{"formula": "TiGeO4", "sg": "P-421m", "xc": "r²SCAN", "hole effective mass (harmonic mean over directions) [m_0]": 1.638}
{"formula": "cubic Cs2AgScF6", "sg": "#225", "xc": "HSE06", "calculated band-gap energy [eV]": 5.68}
{"formula": "trigonal ordered Mg0.25Cd0.75S0.5Se0.5", "sg": "#156", "case": "constrained to the MgZn3S2Se2 lattice", "xc": "PBE0", "calculated minimum direct band gap [eV]": 3.019}
{"formula": "rhombohedral Fe3In2", "sg": "#166", "xc": "PET-OMat-S (machine-learned potential)", "E_form [eV per atom]": 0.11}
{"formula": "orthorhombic CdVCrO4", "sg": "#63", "xc": "PBE+U", "maximum atom-resolved spin moment [μB]": 3.720}
{"formula": "trigonal BeZnSe2", "sg": "#156", "xc": "GGA-PBE", "volume per atom [Å3/atom]": 20.5}
{"formula": "Ag2InGaTe4", "sg": "I-4", "xc": "PET-MAD-S 1.6+D3(BJ) (machine-learned potential)", "C44 [GPa]": 18.86, "VRH Poisson's ratio": 0.365, "v_L (polycrystal) [km/s]": 3.251, "transverse sound velocity v_t of the polycrystalline aggregate [km/s]": 1.500, "Debye temperature Θ_D from the average sound velocity [K]": 158.9}
{"formula": "monoclinic ordered AlP0.875As0.125", "sg": "#8", "xc": "r²SCAN", "volume per atom [Å3/atom]": 20.8}